First-principles data

formula	symmetry	case	method	remark	result
Mo(110)-(2×1) with 0.5 ML of O in threefold hollow sites	-	Cl atom (bonded to 3 Mo of the surface) of reacted SiCl4 (split into Cl3Si (on O) and Cl (on Mo)), coverage 0.89 per nm²	r2SCAN+rVV10	other products may be lower	d_min(Cl_ads–Mo_surf) 2.48 Å; d_max(Cl–Mo_surf) 2.63 Å; vertical distance above the highest heavy atom of the adsorbate-free surface 0.8 Å
C-type Y2O3	-	H in an interstitial position, charge 0, spin 1/2, about C3 symmetry, nucleus: Y with 6 O at 2.25 to 2.33 Å, 4.43 Å from the atom with the most spin, mean of 3 alike	HSE06 hybrid DFT	this charge is never the stable one	N↑ − N↓ in the atom's Voronoi cell 0.001 electrons; net p-electron spin within the atom's projector augmented-wave sphere 0.001 electrons; atomic d spin population ρd (PAW sphere) 0.001 electrons
Si(110):H (1 H per top Si)	-	etch step (*Si)SiF3 + HF(g) + HF(g) → *SiH + HF(g) + SiF4(g) (HF breaking the last Si-Si back bond, with a second HF as the proton's relay; once the site has reacted with 2 HF), 1.25 nm² cell	r2SCAN+rVV10	its k-points omit Γ, so the gap may be too wide; may include the relief of strain in an etched pit	top of the slab's occupied states relative to vacuum at the end of the step, with any evolved gas removed -5.35 eV; slab LUMO energy vs. vacuum after reaction, with any gas-phase product removed -3.23 eV
near-interfacial H_i defect in the a-HfO2/single-layer WSe2 heterostructure	-	0.4 Å into the monolayer WSe2 from interface 1, bonded to 1 O at charge +1, bonded to 1 Hf at charge -1	HSE06+D3(BJ)	one site in one model; its depth differs with its charge; this method missed its lab check; includes rebonding	configuration coordinate displacement ΔQ for the +1/-1 transition 16.1 amu^½ Å
Cu	Fm-3m	Pb on Cu's site at the coherent twin boundary on (111)	RPBE on r2SCAN geometries	not checked against measurements	ΔE_seg (site adjacent to the fault plane, nearest position, negative = segregation favored) -0.047 eV
LiCaGe2	Pnma	r2SCAN structure, axes b < a < c	DFT (PBEsol)	-	product of bulk resistivity and electron mean free path for current along a, with constant mean free path 35.1 ×10⁻¹⁶ Ω m²; ρ₀λ product along b (constant mean free path approximation) 18.1 ×10⁻¹⁶ Ω m²; c-axis ρ₀λ figure of merit in the constant-mean-free-path approximation 46.9 ×10⁻¹⁶ Ω m²; ρλ product (constant mean free path, from the direction-averaged conductivity) 28.5 ×10⁻¹⁶ Ω m²
gas-phase dissociative electron attachment e⁻ + GeCl2(NMe2) → GeCl2 + NMe2⁻	-	-	r2SCAN-D4//ωB97X-D3(BJ)	not checked against measurements	thermodynamic threshold (T = 0 K) 0.86 eV
clean (001) surface of silicon with 2×1 periodicity	-	reaction NH3(g) → NH2* + H* (dissociative adsorption; NH2 goes to the Si atom and H to the Ge atom) at the two atoms of one dimer (bare Si and bare Ge), 2.36 nm² cell	RPBE//r2SCAN+rVV10	not checked against measurements	E_ads before reaction (negative = bound) -1.11 eV; energy change on going from the separated reactants to the product -1.23 eV
zinc-blende ZnS(110), with one H2S for each top Zn, a third of them split into SH and H	-	etch step *Zn + *SH + HBr(g) → *Zn-Br + H2S(g) (HBr turning SH into H2S), 1.22 nm² cell	RPBE//r2SCAN+rVV10	not checked against measurements; the product is barely a minimum; the reference surface relaxed to a lower form	energy of the adsorbed products relative to the separated reactants, before desorption 0.41 eV
reduced-density amorphous InGaZnO4 (ρ = 4.75 g cm⁻³)	-	Zn atom (bonded to 4 O; 3.40 Å from the defect) at an O vacancy holding one H (charge +1; as H on metal; the missing O was bonded to 2 In and 1 Ga; nearest metals Ga at 1.8 Å, In at 2.3 Å, In at 2.4 Å, Ga at 3.3 Å and Zn at 3.4 Å)	HSE06 on r2SCAN geometries	such values missed their lab check; a learned potential made the glass	⁶⁷Zn NQCC (C_Q) 44.0 MHz
(001)Ge/HfO2 structure	-	O atom (bonded to 2 Hf at 1.94 to 2.00 Å with an angle of 124°; 1.6 Å into the amorphous HfO2 from the interface) in a stack	HSE06 hybrid DFT	one small model of the interface	O IAO charge (ground state) -0.77 e
an O vacancy near the interface of amorphous HfO2 on amorphous InGaZnO4	-	1.5 Å into the amorphous HfO2 from interface 2, total charge +2, reaction: among the atoms of H in the O vacancy + H on a nearby anion, a step that breaks Hf-O, Hf-O, Hf-O and O-H and forms Hf-O, Hf-O and O-H	HSE06 + transition-state theory with a kT/h prefactor	one path at one site in one model; a more direct path may be much lower; not checked against measurements	lg(kf/s⁻¹), ZPE-corrected, at 125 °C -5.0; lg(kf/s⁻¹), ZPE-corrected, at 400 °C 2.5; zero-point-corrected log10 of the reverse reaction rate in s⁻¹ at 125 °C -4.7; zero-point-corrected log10 of the reverse reaction rate in s⁻¹ at 400 °C 2.8
clean W(110)	-	reaction HfCp2Cl2 → Hf(C5H5)2Cl* + Cl* (HfCp2Cl2 = dichlorobis(cyclopentadienyl)hafnium), 1.13 nm² cell	optB88-vdW//r2SCAN+rVV10	not checked against measurements	E(adsorbed products) − E(separated reactants), with the surface annealed -2.14 eV
the gas-phase reaction Sn(NEtMe)2 → SnH(NEtMe) + MeN=CHMe	-	-	PBE0-D3(BJ)	not checked against measurements	reaction enthalpy change, ΔH_rxn (298 K) 114.3 kJ mol⁻¹; reaction entropy at a temperature of 298 K and a pressure of 1 bar 187 J/(mol K)
β-Si3N4(10-10) surface with 4.5 NH2 and 4.5 NH groups per nm²	-	Cl atom (no bond to the surface; accepting 3 H bonds from N) of reacted HCl (split into Cl (with no bond to the surface) and H (on N)), coverage 0.76 per nm²	r2SCAN on r2SCAN+rVV10 geometries	other products may be lower	ground-state partial charge on Cl from Bader analysis -0.81 e; final-state partial charge on Cl from Bader analysis, including the charge of the core hole 0.02 e; extra electrons in the adsorbate's Bader volumes with the core hole relative to the ground state (overestimate of charge transfer) 0.17
aqueous Si–N hydrolysis of the Si(NH2)2F-NHSiH3 cluster model of SiN_x with water as the attacking species	-	1 further explicit water, in pure water, associative path	PBE0-D3(BJ)/SMD//B3LYP-D4	this method missed its lab check; the change with temperature is unreliable; ωB97M-V's Si-N barriers are far below those from measured etch rates	log10 k (Eyring, per bond, k in s⁻¹, 80 °C, pure water) 2.0; log10 k (Eyring, per bond, k in s⁻¹, 160 °C, pure water) 2.5